Computed values

Calculations on antipolar orthorhombic (Pbca) HfO2 with Si on 6.25% of the cation sites, with the dopants filling adjacent cation planes in turn, normal to the polar phase's b axis (stress-free, Hf30Si2O64 cell) with HSE06 on r2SCAN+rVV10 geometries (remark: not checked against measurements) yield a theoretical band gap E_g (counting any defect levels) of 5.79 eV.

Calculations on the reaction Ge2H6(g) + H* → GeH3* + GeH4(g) (exchange with a surface group; the molecule's Ge atom gives one of its own H atoms to the leaving group, and takes the surface's) at a surface Si atom on H-covered Si(001)-2×1, with one Ge atom just under the site (2.36 nm² cell) with ωB97M-V//r2SCAN+rVV10 (remark: not checked against measurements; the saddle covers only part of the step) yield a surface reaction barrier from the adsorbed reactant, E_act of 1.79 eV, a transition state energy with respect to the isolated reactants of 1.29 eV, an activation energy of the reverse reaction starting from the adsorbed products of 1.63 eV and an energetic span δE, max(E_j − E_i) with state j after state i, desorption included of 1.79 eV.

With rev-vdW-DF2, we obtain for dissociation of adsorbed Ir(CH₂CCH₂) into Ir* and CH₂CCH₂* on Ir(111) (remark: this method puts whole depositions too far uphill) a reaction energy relative to isolated adsorbed species, without coadsorbate interactions of 0.14 eV.

With r2SCAN on HSE06 geometries, we obtain for the aluminum–oxygen complex (Al_Si–Oᵢ) in beta-Si₃N₄ (No. 176) (charge 0, spin 1/2, about C1 symmetry, nucleus: Si with 4 N at 1.70 to 1.78 Å, 2.43 Å from the atom with the most spin) (remark: the isotropic part lacks core polarization) an A_iso(²⁹Si) of 2.98 MHz and an anisotropic ²⁹Si hyperfine constant b (A∥ = a + 2b) of -0.56 MHz.

With r2SCAN+rVV10//rev-vdW-DF2, we obtain for cyclo[CH(O)CH₂CHCHCHCH]* → cyclo[CCHCH₂CH(O)CHCH]* + H* on Ru(10-15) (remark: not checked against measurements) a reaction energy relative to isolated adsorbed species, without coadsorbate interactions of 0.03 eV.

With PBE0-D3(BJ), we obtain for the gas-phase reaction InBr3 + NH3 → InBr2(NH2) + HBr (remark: not checked against measurements) a molar enthalpy of reaction, Δ_rH_m, at 298 K of 112.5 kJ mol⁻¹ and a reaction entropy at a temperature of 298 K and a pressure of 1 bar of 15 J/(mol K).

With r2SCAN+rVV10, we obtain for the reaction N-H* + AlEt3 → N-AlEt2* + C2H6 (first ligand exchange) on AlN(10-10) surface terminated by one NH₂ per top-layer Al and one H per top-layer N (in-plane supercell area 0.93 nm²) a new Al-N bond length in the product of 1.84 Å.

Calculations on N trapped at a vacancy of Al in RuAl (Pm-3m) (N next to 1 Al and 4 Ru, one Ru atom moved from its own site to a site of Al) with DFT-r2SCAN (remark: rough, from a coarse k-mesh) yield a V_rel of 8.3 Å3.

Calculations on an In atom (bonded to 6 O; 3.63 Å from the defect) at an O vacancy holding one H (charge +1; as H on metal; the missing O was bonded to 3 In and 1 Ga; nearest metals In at 1.9 Å, In at 2.1 Å, Ga at 2.4 Å, In at 2.4 Å and Ga at 3.3 Å) in amorphous InGaZnO₄ with DFT-r2SCAN (remark: not checked against measurements; a learned potential made the glass; includes a lasting rearrangement of the glass; without the cell's charged background, about 0.2 eV higher per unit of positive charge; with the core hole its sign may differ) yield a ΔE_B(In 1s, initial state) with respect to the pristine-film In average of 0.03 eV and an In 1s BE shift (initial state only, same atom, defective minus pristine) of 0.21 eV.

Calculations on breakdown of Co(PF₃)₃ already adsorbed on Co/Si-terminated CoSi(100) into Co(PF₃)₂* and PF₃* with harmonic transition-state theory on RPBE//rev-vdW-DF2 (remark: no saddle, as the path falls straight to the products) yield a lg(k_fwd/s⁻¹) at 200 °C of 12.6, a lg(k_fwd/s⁻¹) at 300 °C of 12.6 and a lg(k_fwd/s⁻¹) at 400 °C of 12.6.

With RPBE, we obtain for Si at the coincidence interface of Rh(111) with O-terminated α-quartz SiO2(0001) (one solute atom per 0.81 nm², matched at 13:4 surface cells, rotated by 13.9°, SiO2 strained by -1.5% and -1.5%) (remark: not checked against measurements; an idealized interface, with no sites tried inside the SiO2; a lower, rearranged form isn't counted) a lowest segregation energy, referenced to a substitutional site in bulk Rh (negative values favour segregation) of -1.34 eV.

Calculations on a substrate-free HfO₂ film 3 cation layers thick, cut parallel to the (-111) plane of the monoclinic P21/c crystal (4 O removed per 44 Å² of each surface, with 2 F added in place of each) with r2SCAN+rVV10 (remark: the same calculation in HSE06 missed its lab check; the k-mesh can miss a band edge) yield an ionisation energy from the bulk band edge (mean of both faces) of 9.86 eV.

Calculations on an isolated 0.67 nm thick (111) slab of cubic Nb (No. 229) (7-layer slab) with PBEsol on rescaled r2SCAN geometries (remark: this method missed its lab check on elements' work functions) yield a work function of 3.67 eV.

Calculations on H atom transfer from adsorbed CHOH to the Al-terminated Al₃Ti(110) surface, leaving HCO* with RPBE//rev-vdW-DF2 yield an intrinsic activation energy of the surface step, from the adsorbed reactant of 0.70 eV.

With DFT-r2SCAN, we obtain for the nitrogen–carbon complex (N_Si–Cᵢ) in c-Si (charge -1, C1 symmetry, local vibrational mode: the 4th highest of 5) a proportion of the vibrational mode's kinetic energy localised on the carbon of the defect of 0.78, a kinetic energy fraction of the mode localized on a Si neighbor at 1.96 Å from the defect C of 0.07, a kinetic energy fraction of the mode localized on a Si neighbor at 2.00 Å from the defect C of 0.06, a kinetic energy fraction of the mode localized on a Si neighbor at 1.75 Å from the defect N of 0.06 and an angular deviation from ⟨111⟩ of the motion of the carbon atom in the defect of 16 degrees.

With r2SCAN+rVV10, we obtain for the reaction Si-H + HCl → Si-Cl + H2 of one molecule with one Si-H bond in a-SiC:H (42 at.% H, Si₄₀C₄₄H₆₀) (at one 1.51 Å bond picked as typical, with the attacked Si bonded to 1 H and 3 C, and the leaving H to 1 Si, with the molecule beside it, before it reacts) (remark: the glass is a bond-switching model) a Si–H distance for the scissile bond (attacked to departing atom) of 1.51 Å, a distance between the attacked Si and the Cl of the molecule of 4.84 Å, a separation of the migrating hydrogen from the molecule-derived chlorine of 1.33 Å and a r(H···H) between the transferring and leaving atoms of 2.59 Å.